We ran r2SCAN+rVV10 on NiAg4Sn (No. 12) and found that its formation energy is 0.11 eV per atom.
As measured, PbO (litharge (α, tetragonal), P4/nmm) has a band gap of 1.9 eV. When plumbous oxide (No. 62) is calculated with LDA (VWN), the theoretical band gap is 1.65 eV.
When Y2IrPdC (No. 123) is calculated with MS0, the volume is 18.8 Å³ per atom.
In experiments on AlAsO4 (P3121), the formation enthalpy is -1431.1 kJ/mol (298.15 K). When aluminum orthoarsenate (No. 63) is calculated with SevenNet-l3i5 (machine-learned potential), the formation energy is -1.91 eV per atom.